First-principles data

PET-MAD-S 1.6+D3(BJ) (machine-learned potential) gives MgTa₂S₄ (Pnnm) an enthalpy of formation of -1.49 eV per atom.

DFT-LDA predicts that Zr3NbSe8 (R-3m) (remark: doubtful: it includes the strain energy of another functional's geometry) has an enthalpy of formation of -1.18 eV per atom.